DFT results

Q: What does DFT-LDA give for a sheet of WMoTe4?
A: The ionization potential (IP) is 5.00 eV.

Q: What does DFT (PBE) give for zinc-blende SnC?
A: The theoretical energy band gap is 0.80 eV.